Calculated properties

Calculations on Sr2AgSb in R-3m, rhombohedral with DFT (PBEsol) (remark: without LO-TO splitting) yield a highest zone-center phonon of 119 cm⁻¹.